{"compound": "Cs3YU2Se6", "space_group": "C2/m", "method": "r²SCAN+rVV10", "electron density of states mass [m_e]": 1.1, "effective density of conduction states at 300 K [per cm³]": 2.7e+19, "distance to the next conduction band of its spin [eV]": 0.22, "hole mass [m_e]": 24, "hole density of states mass [m_e]": 14, "effective density of valence states at 300 K [per cm³]": 1.3e+21}
{"compound": "Bi4Mn3ScO12", "space_group": "C2", "method": "r²SCAN+U", "electron density of states mass [m_e]": 5.7, "effective density of conduction states at 300 K [per cm³]": 3.4e+20, "distance to the next conduction band of its spin [eV]": 0.38, "distance to the conduction bottom of the other spin [eV]": 1.32, "hole mass [m_e]": 2.7, "hole density of states mass [m_e]": 1.6}